We ran r2SCAN with the gap of HSE06, with independent particles on orthorhombic Ba2CdAs2 (Cmc2_1) and found that its k_film(532 nm) is 0.72 and its thin-film refractive index (n) at λ = 532 nm is 3.83.